Simulation summary

With PBEsol on HSE06 geometries, we obtain for the N_B defect in boron nitride (BN) [#216] (charge -1, spin 1/2, about Cs symmetry, nucleus: N with 4 B at 1.54 to 1.57 Å, 2.38 Å from the atom with the most spin, mean of 2 alike) an isotropic ¹⁴N hyperfine coupling a of 8.39 MHz, an axial ¹⁴N hyperfine coupling b (A∥ = a + 2b) of 1.10 MHz, a quadrupole coupling eQVzz/h of ¹⁴N of -0.35 MHz and a net spin on the atom (in its Voronoi cell) of 0.019 electrons.

With RPBE//rev-vdW-DF2, we obtain for the reaction Co(iPr-amd)2* + H* → Co(iPr-amd)* + HiPr-amd* on Co/Si-terminated CoSi2(110) (HiPr-amd: N,N'-diisopropylacetamidine, iPr-amd: N,N'-diisopropylacetamidinate) (remark: this method puts whole depositions too far uphill) a reaction energy (each species adsorbed separately) of -3.03 eV.